Calculated properties

| Compound | Case | Method | Remark | Result |
|---|---|---|---|---|
| wurtzite AlN doped with 16.7% Sc on the cation sites, with the dopants aligned in continuous columns along the c axis | fully relaxed Al$_{40}$Sc$_8$N$_{48}$ supercell, single-domain | LDA | - | piezoelectric constant d33 11.8 pm/V; piezoelectric constant d31 -4.5 pm/V; piezoelectric constant d15 -3.0 pm/V; piezoelectric constant d33,f of a clamped film (along c) 7.71 pm/V |
| wurtzite GaN with Y on 16.7% of the cation sites | stress-free, one quasi-random Ga40Y8N48 cell, single domain | r²SCAN+rVV10 | this method missed its lab check | piezoelectric constant d33 7.6 pm/V; piezoelectric constant d31 -3.5 pm/V; piezoelectric constant d15 -4.7 pm/V; piezoelectric constant d33,f of a clamped film (along c) 4.80 pm/V |
| wurtzite-type AlN with calcium substituted on 33.3% and tantalum on 16.7% of the cation sites | zero stress, single Al$_{24}$Ca$_{16}$Ta$_8$N$_{48}$ SQS, monodomain state | r²SCAN+rVV10 | this method missed its lab check; uncertain, as one strain is very soft; functionals disagree widely | piezoelectric constant d33 29.4 pm/V |
| wurtzite-type GaN with magnesium substituted on 25% and niobium on 12.5% of the cation sites | zero stress, single Ga$_{30}$Mg$_{12}$Nb$_6$N$_{48}$ SQS, monodomain state | PBEsol | the same calculation in r2SCAN+rVV10 missed its lab check | piezoelectric constant d33 7.7 pm/V; piezoelectric constant d31 -3.1 pm/V; piezoelectric constant d15 -3.6 pm/V; piezoelectric constant d33,f of a clamped film (along c) 5.25 pm/V |
| wurtzite Al0.83Sc0.17N with Y on 8.33% of the cation sites | stress-free, one quasi-random Al36Sc8Y4N48 cell, single domain | r²SCAN+rVV10 | this method missed its lab check | piezoelectric constant d33 14.2 pm/V; piezoelectric constant d31 -5.5 pm/V; piezoelectric constant d15 -3.2 pm/V; piezoelectric constant d33,f of a clamped film (along c) 8.66 pm/V |
| polar Pca2₁ ZrO$_2$ containing Yb on 12.5% of cation sites together with compensating O-site vacancies on 3.12% of O sites | cell and ions relaxed to zero stress, single Zr$_{28}$Yb$_4$O$_{62}$ SQS cell, single-domain state, 1 along the long axis, 3 along P measured from the fluorite phase | r²SCAN | not checked against measurements; uncertain, as one strain is very soft; functionals disagree widely | piezoelectric constant d33 0.3 pm/V |
| wurtzite Al$_{0.67}$Sc$_{0.33}$N with Ca on 8.33% of the cation sites and O on 8.33% of the anion sites | zero stress, single Al$_{28}$Sc$_{16}$Ca$_4$N$_{44}$O$_4$ SQS, monodomain state | r²SCAN+rVV10 | this method missed its lab check | piezoelectric constant d33 24.3 pm/V; piezoelectric constant d31 -9.3 pm/V; piezoelectric constant d15 -3.5 pm/V; piezoelectric constant d33,f of a clamped film (along c) 12.11 pm/V |
| wurtzite Al0.75Sc0.25N with Zn on 4.17% of the cation sites and Hf on 4.17% of the cation sites | stress-free, one quasi-random Al32Sc12Hf2Zn2N48 cell, single domain | PBEsol | the same calculation in r2SCAN+rVV10 missed its lab check | piezoelectric constant d33 22.4 pm/V; piezoelectric constant d31 -8.2 pm/V; piezoelectric constant d15 -3.2 pm/V; piezoelectric constant d33,f of a clamped film (along c) 12.03 pm/V |
| In-doped wurtzite AlN with In on 25% of cation sites | zero stress, single Al$_{36}$In$_{12}$N$_{48}$ SQS, monodomain state | r²SCAN+rVV10 | this method missed its lab check | piezoelectric constant d33 5.4 pm/V; piezoelectric constant d31 -2.5 pm/V; piezoelectric constant d15 -3.9 pm/V; piezoelectric constant d33,f of a clamped film (along c) 3.92 pm/V |
| vacancy-compensated Mg-doped wurtzite Al$_{0.75}$Sc$_{0.25}$N (Mg on 18.8% of cation sites, vacancies on 6.25% of N sites) | zero stress, single Al$_{27}$Sc$_{12}$Mg$_9$N$_{45}$ SQS, monodomain state | HSE06 | the same calculation in r2SCAN+rVV10 missed its lab check; uncertain, as one strain is very soft | piezoelectric constant d33 109.8 pm/V; piezoelectric constant d31 -33.2 pm/V; piezoelectric constant d15 -2.0 pm/V |
| polar orthorhombic (Pca21) HfO$_2$ with Sc on 12.5% of the cation sites and F on 6.25% of the anion sites | cell and ions relaxed to zero stress, single Hf$_{28}$Sc$_4$O$_{60}$F$_4$ SQS cell, single-domain state, 1 along the long axis, 3 along P measured from the fluorite phase | HSE06 | not checked against measurements | piezoelectric constant d33 -1.3 pm/V; piezoelectric constant d31 -4.0 pm/V; piezoelectric constant d32 -1.7 pm/V; piezoelectric constant d15 -4.2 pm/V; piezoelectric constant d24 4.5 pm/V; piezoelectric constant d33,f of a clamped film (along c) -2.78 pm/V |
| wurtzite AlN with Si on 2.08% of the cation sites and C on 2.08% of the anion sites | zero stress, single Al$_{47}$SiCN$_{47}$ SQS, monodomain state | r²SCAN | the same calculation in r2SCAN+rVV10 missed its lab check | piezoelectric constant d33 4.9 pm/V; piezoelectric constant d31 -2.0 pm/V; piezoelectric constant d15 -2.4 pm/V; piezoelectric constant d33,f of a clamped film (along c) 3.80 pm/V |